r2SCAN+rVV10 run on 2×1 dimer-reconstructed (100) face of Si0.5Ge0.5, with one H bonded to each dimer atom, once it has adsorbed 6.5 × 10¹⁴ O cm⁻², in-plane supercell area: 1.23 nm2 (remark: a rebuilt layer, which a real surface needn't reach; from a provisional projection; one random arrangement of the alloy) finished: mean O-Si ICOHP (added O bonded to 2 Si) = -8.41 eV, mean O-Si bond order ICOBI (added O bonded to 2 Si) = 0.75